Calculated properties

PBEsol predicts that the (010) facet of fergusonite yttrium niobate (5.5 Å film) has a mean nearest-neighbor separation of 1.905 angstrom, an extent of the slab's atomic coordinates along the surface normal of 4.626 angstrom and a minimum distance between any two atoms of 1.840 angstrom.
PBEsol predicts that the (11-20) facet of CdZnSSe (space group P3m1) (4.0 Å film) has a mean nearest-neighbor separation of 2.332 angstrom, an extent of the slab's atomic coordinates along the surface normal of 2.795 angstrom and a minimum distance between any two atoms of 2.243 angstrom.
PBEsol gives the (010) surface of FeB-type YPt (space group Pnma) (9.0 Å film) a mean nearest-neighbor separation of 2.818 angstrom, an extent of the slab's atomic coordinates along the surface normal of 6.498 angstrom and a minimum distance between any two atoms of 2.805 angstrom.
PBEsol gives the (110) facet of D03 trimanganese silicide (5.9 Å film) (remark: doubtful) a mean nearest-neighbor separation of 2.380 angstrom, an extent of the slab's atomic coordinates along the surface normal of 4.110 angstrom and a minimum distance between any two atoms of 2.367 angstrom.
PBEsol predicts that the (001) facet of cristobalite-type germanium oxide (space group P41212) (9.0 Å film) has a mean nearest-neighbor separation of 1.741 angstrom, an extent of the slab's atomic coordinates along the surface normal of 8.376 angstrom and a minimum distance between any two atoms of 1.654 angstrom.
PBE predicts that the (110) facet of MnCo2Ni (space group Pmm2) (6.1 Å film) has a mean nearest-neighbor separation of 2.429 angstrom, an extent of the slab's atomic coordinates along the surface normal of 4.613 angstrom and a minimum distance between any two atoms of 2.359 angstrom.
PBE gives the (100) surface of FePtNi (space group Imm2) (5.4 Å film) a mean nearest-neighbor separation of 2.497 angstrom, an extent of the slab's atomic coordinates along the surface normal of 3.847 angstrom and a minimum distance between any two atoms of 2.461 angstrom.
PBE gives the (010) surface of Ga4PAs2Sb (space group Cm) (4.1 Å film) a mean nearest-neighbor separation of 2.410 angstrom, an extent of the slab's atomic coordinates along the surface normal of 3.226 angstrom and a minimum distance between any two atoms of 2.315 angstrom.